Compound, Case, Functional, Remark, Log10 of the uptake rate on Ru(0001) over that on SiO2 (150 °C)
bare Ru(0001) versus amorphous SiO2 with 4.1 OH per nm², "initial uptake of tricarbonyl(trimethylenemethane)ruthenium with no inhibitor, precursor at 10 Pa", transition-state theory on rev-vdW-DF2//r2SCAN+rVV10 (no better than guessing on published processes), "this method missed its lab check on sticking probabilities; first steps on ideal surfaces, not a film's selectivity; one patch of a glass that a learned potential made; the reference surface relaxed to a lower form; the slab has a lower form; this approach missed its lab check on selectivity; uptake on Ru(0001) may be too high", 8.7